| crystal | symmetry | case | method | result |
|---|---|---|---|---|
| Mn3Ni | #194 | - | PBEsol | energy of formation -0.1 eV/atom |
| SrYAgSTe2 | #63 | (010) surface plane, thickness t = 14.3 Å | HISS | calculated smallest direct gap 1.935 eV |